Simulation summary

YPd9Al2 in No. 123
functional: r²SCAN
real dielectric function ε_1(633 nm): 0.15
Im(ε) at 633 nm: 23

Y2CP in No. 1
functional: r²SCAN
atomic volume: 19.0 Å³/atom

Hf2Zn3Al in Pmm2
functional: r²SCAN
bare conduction-electron plasma energy E_p: 3.96 eV
smallest principal Drude plasma energy ħω_p: 3.45 eV
lowest plasmon energy: 15.79 eV
percentage of solar radiation absorbed by an opaque slab: 48 %
light transmittance τ_v of a 10 nm layer: 29 %
bandwidth of hyperbolic dispersion: 0.00 eV

KEu(SO4)2 in No. 164
functional: r²SCAN
electron band mass: 8.00 m0

Y3Sb2Te in Immm
functional: r²SCAN+rVV10
density of states at the Fermi level with spin-orbit coupling: 0.30 per eV per atom

NbV2Ir in No. 40
functional: r²SCAN
avg. Bader vol. (Nb): 14.1 Å3
avg. Bader vol. (V): 10.8 Å3
avg. Bader vol. (Ir): 23.1 Å3

MoFeSn in F-43m
functional: r²SCAN
avg. Bader vol. (Mo): 16.7 Å3
avg. Bader vol. (Fe): 13.8 Å3
avg. Bader vol. (Sn): 19.4 Å3

CaNi9Sn2 in P4/mbm
functional: r²SCAN
occupation n_3d per Ni atom: 8.9
band center ε_3d − E_F of occupied Ni states: -2.14 eV
occupation n_5s per Sn atom: 1.5
band center ε_5s − E_F of occupied Sn states: -8.30 eV
occupation n_5p per Sn atom: 3.1
band center ε_5p − E_F of occupied Sn states: -4.21 eV

Sr2AuBi2 in C2/m
functional: r²SCAN+rVV10
bulk modulus B: 40 GPa

Eu2Co12P7 in No. 174
functional: r²SCAN
Co–P nearest-neighbor distance: 2.12 angstrom
Eu–P nearest-neighbor distance: 2.83 angstrom

Th7Ir3 in P63mc
functional: r²SCAN
resistivity × MFP, worst axis: 29.1 ×10⁻¹⁶ Ω m²

Hf2Pd in I4/mmm
functional: r²SCAN
shear modulus: 57.4 GPa
E-modulus: 152 GPa
Poisson's ratio σ: 0.32
ρ: 13.3 g/cm3
modulus of hydrostatic compression: 142 GPa
universal anisotropy index A^U: 0.92

NdCoAsO in No. 129
functional: r²SCAN
400–700 nm absorption cross section per volume of a sphere in water in the small-particle limit: 19 μm²/μm³
700–1350 nm absorption cross section per volume of a sphere in water in the small-particle limit: 6.7 μm²/μm³

Ba3Al2Ge4 in C2/m
functional: r²SCAN
reflectance dip wavelength: 430 nm
reflectivity at the dip: 40 %

Rb2ZnSe2 in No. 72
functional: r²SCAN+rVV10
atomic volume: 31.5 Å³/atom

KTaV2O8 in Pnma
functional: r²SCAN
m*_h,b: 8.0 m0
hole effective mass along the c axis: 11 m0
hole effective mass along [100]: 16 m0

La6GeSe2S3 in C2/m
functional: r²SCAN+rVV10
C11: 177 GPa
C12: 25.8 GPa
C13: 30.0 GPa
C22: 132 GPa
C23: 76.1 GPa
C33: 123 GPa

Ti4Nb3Rh in No. 47
functional: r²SCAN
resistivity × MFP, worst axis: 16.5 ×10⁻¹⁶ Ω m²

Cs2KLiTe2 in No. 72
functional: r²SCAN+rVV10
atomic volume: 40.4 Å³/atom

K2TlMoCl8 in No. 10
functional: r²SCAN+U+rVV10 shifted to the HSE06 gap
refractive index for 589 nm light polarised at an angle of 21° to the a-axis: 1.75
589 nm refractive index for polarization 22° off the c-axis: 1.95
real part of the refractive index for E ∥ b at 589 nm: 2.06

C12H15Cl2CoN4O in No. 2
functional: r²SCAN+rVV10
O quadrupolar coupling constant C_Q (absolute value): 8.64 MHz
highest NQR transition frequency for O: 2.34 MHz

PbLaFe2O6 in No. 44
functional: r²SCAN+U
avg. Bader vol. (Pb): 18.0 Å3
avg. Bader vol. (La): 17.6 Å3
avg. Bader vol. (Fe): 7.0 Å3
avg. Bader vol. (O): 11.7 Å3

Ni2FeAsO6 in No. 146
functional: r²SCAN+U
C15: -1.3 GPa

CaRhPdAs2 in No. 119
functional: r²SCAN
imaginary dielectric function ε_2 (interband only) at 0.5 eV: 57
imaginary dielectric function ε_2 (interband only) at 0.75 eV: 33
imaginary dielectric function ε_2 (interband only) at 1 eV: 19
imaginary dielectric function ε_2 (interband only) at 1.25 eV: 14
imaginary dielectric function ε_2 (interband only) at 1.5 eV: 13
imaginary dielectric function ε_2 (interband only) at 2 eV: 9.6